When a vacancy of O in hexagonal La2O3 in P-3m1 (charge -1, spin 1/2, on the O site with 6 La at a mean 2.73 Å, about C3v symmetry, nucleus: La with 7 O at 2.31 to 2.75 Å, 3.98 Å from the atom with the most spin, mean of 3 alike) is calculated with PBEsol on HSE06 geometries (remark: hardly checked against measurements for such a metal; this charge is never the stable one; the defect's images may have set the spin's place; the orbital term is left out, and may be large; the isotropic part lacks core polarization), the ¹³⁹La isotropic hyperfine coupling constant is 13.3 MHz and the lanthanum-139 axial hyperfine parameter b (with A∥ = a + 2b) is 0.34 MHz.